SG4 predicts that the (110) surface of MgTaNi2 (P4/mmm) (8.7 Å film) has a work function Φ of 4.12 eV. hybrid DFT (HSE06) gives the (100) surface of F6FeY (#12) (10.5 Å thick) an E_vac − E_CBM of 6.71 eV.